Calculated properties

Na2PuTe3 (space group C2/m) by r²SCAN+rVV10 -> DOS-weighted average of E − E_VBM over occupied Te 5p states -1.38 eV
AgSSeY (space group Cmm2) by r2SCAN -> DOS-weighted average of E − E_VBM over occupied S 3p states -3.00 eV